First-principles data

1. a-In–Ga–Zn–O with cation ratio In:Ga:Zn = 1:3:2, O atom (bonded to 1 In, 1 Ga and 1 Zn at 1.85 to 2.10 Å), quenched sample no. 1, free of defects: LAK on r2SCAN geometries (remark: such values missed their lab check; a learned potential made the glass) quadrupole coupling C_Q of ¹⁷O 4.75 MHz
2. non-crystalline In-Ga oxide of metal composition In:Ga = 1:1, O atom (bonded to 2 In and 1 Ga; 3.68 Å from the defect) at interstitial H (charge +1; as a hydroxyl; nearest metals Ga at 2.4 Å, In at 2.7 Å, Ga at 2.8 Å, In at 2.9 Å and In at 3.1 Å): DFT-r2SCAN (remark: such values missed their lab check; a learned potential made the glass; includes a lasting rearrangement of the glass) quadrupole coupling C_Q of ¹⁷O 6.02 MHz, field-gradient asymmetry η 0.20
3. a-In–Ga–Zn–O with cation ratio In:Ga:Zn = 4:2:3, O atom (bonded to 2 In and 2 Zn at 1.97 to 2.18 Å), quenched sample no. 6, free of defects: HSE06 on r2SCAN geometries (remark: such values missed their lab check; a learned potential made the glass) quadrupole coupling C_Q of ¹⁷O 2.47 MHz
4. amorphous InGaZnO₄ (a-InGaZnO₄), O atom (bonded to 2 In, 1 Ga and 1 Zn; to 3 In and 1 Ga without the defect; 2.97 Å from the defect) at an O vacancy holding one H (charge +1; as H on metal; the missing O was bonded to 1 In, 2 Ga and 1 Zn; nearest metals Zn at 2.0 Å, Ga at 2.2 Å, In at 2.3 Å, Zn at 3.3 Å and Ga at 3.4 Å): HSE06 on r2SCAN geometries (remark: such values missed their lab check; a learned potential made the glass; includes a lasting rearrangement of the glass) quadrupole coupling C_Q of ¹⁷O -4.25 MHz